Simulation summary

Q: What does hybrid DFT (HSE06) give for B6Ba3Ca5LiN12Na (space group Cm)?
A: The computed band gap with SOC is 3.44 eV.

Q: What does hybrid DFT (HSE06) give for AgAuSe (space group C2/m)?
A: The computed band gap with SOC is 0.98 eV.

Task: estimate the hybrid DFT (HSE06) result for Au7CuO24Se8 (space group P-1).
Answer: computed band gap with SOC 0.74 eV

Task: estimate the HSEsol result for As4Cs20F8PoS15 (space group Cm).
Answer: computed band gap with SOC 2.11 eV, ρ_calc 3.70 g/cm^3 and formation energy ΔE_cp relative to the most competing phases 61 meV atom⁻¹

Q: What does hybrid DFT (HSE06) give for ordered Cd0.125Zn0.875P2 (space group Pc)?
A: The computed band gap with SOC is 2.02 eV.

Task: estimate the hybrid DFT (HSE06) result for NaLi5Ga7AlSb2Te12 (space group P1).
Answer: computed band gap with SOC 1.73 eV

Q: What does hybrid DFT (HSE06) give for AlBe3Cu3SiTe8 (space group P-4)?
A: The computed band gap with SOC is 1.02 eV.

Task: estimate the hybrid DFT (HSE06) result for Cl24H88O40Sn3Xe (space group P-1).
Answer: computed band gap with SOC 1.46 eV